DFT results

We ran r2SCAN on the (100) surface of MgHfN2 in I41/amd and found that its ionisation energy is 4.14 eV.
When Ti6SrBa3HO13 in Cmmm, no. 65 is calculated with r2SCAN, the bulk modulus is 144 GPa.
We ran r2SCAN on the ZnCu3LiSi2S7(041) surface in Cc, no. 9 (remark: may be polar) and found that its specific surface energy is 0.48 J m⁻².
When the WTi6O3(11-23) surface in P6_3/mmc, no. 194 is calculated with r2SCAN, the specific surface energy is 2.30 J m⁻².
When La3Si6N11 in P4bm, no. 100 is calculated with PBEsol, at the ground state's structure, the estimated depth of the Ce³⁺ 5d level below the conduction band edge is 0.62 eV.
We ran r2SCAN+rVV10 on ZnTeO3 in Pnma, no. 62 and found that its crystal density is 6.66 g/cm^3, its formation energy ΔEcp relative to the most competing phases is 43 meV atom⁻¹ and its cohesive energy is 3.88 eV per atom. As measured, ZnTeO3 (Pbca) has a density of 5.31 g/cm³ (experimental, not X-ray density).
We ran r2SCAN+rVV10 on the (20-1) surface of Ga11AlO18 in Cm and found that its specific surface energy is 1.35 J m⁻².
We ran r2SCAN on Ga2Pt3GeSi3 in Imm2, no. 44 and found that its modulus of rigidity (G) is 30 GPa and its Young's modulus is 85 GPa.